Computed values

NiSi(010) (clean surface, Pnma indexing, b = shortest axis), N atom (in C6H18N3Sn; bonded to 2 C and Sn, and to Si of the surface; N-C 1.49 Å, N-Sn 2.30 Å, N-surface Si 1.89 Å) of reacted Sn(NMe2)4 (split into C6H18N3Sn (on Ni and Si) and C2H6N (on Si)), adsorbed at a surface density of 0.44 × 10¹⁴ per cm²
functional: r2SCAN ΔSCF on r2SCAN+rVV10 geometries
remark: not checked against measurements; the thin slab distorts; the surface is metastable, as it has a lower form; other products may be lower
work-function-corrected N 1s binding energy shift (adsorbate-free surface Φ added) from N bonded to 2 C and Sn in tetrakis(dimethylamido)tin(IV) vapour: 0.80 eV
initial-state ΔBE of N 1s (reference: N bonded to 2 C and Sn in Sn(NMe2)4 vapor, work function of the adsorbate-free surface added): 2.96 eV
final-state (screening) part of the N 1s shift (relative to N bonded to 2 C and Sn in gaseous Sn(NMe2)4, after adding the adsorbate-free surface's work function): -2.16 eV

amorphous AlF3 model, ligand transfer F* + Hacac → acac* + HF, which hands acac to a top Al atom (originally bonded to 5 F), 1.39 nm² slab cell
functional: r2SCAN+rVV10
remark: one site of one small amorphous model; the product has a lower form
O-Al distance of the newly formed bond in the product: 1.84 angstrom